Simulation summary

1. Sn₂LaTaO₆ in R-3: DFT (r2SCAN) directional harmonic mean hole mass ⟨1/mh*⟩⁻¹ 0.702 m0, median energy of optical transitions 6.359 eV
2. K₃SeO₄F in P-43m: DFT-PBEsol (remark: doubtful: two programs disagree under PBEsol) directional harmonic mean hole mass ⟨1/mh*⟩⁻¹ 4.968 m0
3. LiP₃O₈ in C2/m: TPSS directional harmonic mean hole mass ⟨1/mh*⟩⁻¹ 1.950 m0
4. KInSe in Cmcm: MVS directional harmonic mean hole mass ⟨1/mh*⟩⁻¹ 0.200 m0
5. LiTaPtZn in F-43m: DFT (r2SCAN) directional harmonic mean hole mass ⟨1/mh*⟩⁻¹ 0.333 m0, Hill shear modulus 79.86 GPa, Young's modulus (Voigt–Reuss–Hill average) 207.6 GPa, c11 222.9 GPa, c12 148.0 GPa
6. GeTeF6 in R-3: optB86b-vdW directional harmonic mean hole mass ⟨1/mh*⟩⁻¹ 0.171 m0
7. moganite (silica) in C2/c: DFT (r2SCAN) directional harmonic mean hole mass ⟨1/mh*⟩⁻¹ 3.081 m0
8. ScOI (scandium oxyiodide) in C2/m, (100) in-plane biaxial strain of -3%: DFT (LDA) directional harmonic mean hole mass ⟨1/mh*⟩⁻¹ 0.647 m0
9. Pb₃SnSe₂Te₂ in P4mm: DFT (r2SCAN) directional harmonic mean hole mass ⟨1/mh*⟩⁻¹ 0.123 m0
10. SnGeSi₄N₈ in Pm, uniaxial strain ∥ [100]: +1%, transverse dimensions constant: mBJ (remark: doubtful) directional harmonic mean hole mass ⟨1/mh*⟩⁻¹ 1.737 m0
11. CH₄N₂Se in Pnma, fixed CH₄N₂S cell: r2SCAN+D3(BJ) (remark: doubtful) directional harmonic mean hole mass ⟨1/mh*⟩⁻¹ 0.931 m0
12. rutile nickel(II) fluoride: MS-B86bl (remark: not the ground state) directional harmonic mean hole mass ⟨1/mh*⟩⁻¹ 1.877 m0, largest on-site spin moment 1.773 μB [measured: ordered moment 2 μB (tetragonal, for Ni, 23 K)]
13. KNaSr₂Cl₆ in R3, (10-10) in-plane biaxial strain of -0.8%: DFT-PBEsol (remark: doubtful) directional harmonic mean hole mass ⟨1/mh*⟩⁻¹ 1.499 m0
14. Ag₂Al₂SeS₃ in C2: hybrid DFT (HSE06) (remark: doubtful) directional harmonic mean hole mass ⟨1/mh*⟩⁻¹ 0.733 m0
15. zircon-type BVO: LAK directional harmonic mean hole mass ⟨1/mh*⟩⁻¹ 0.888 m0
16. PtN₂ (platinum pernitride) in Pa-3, +1% uniaxial deformation along [001]: mTASK (remark: doubtful) directional harmonic mean hole mass ⟨1/mh*⟩⁻¹ 0.235 m0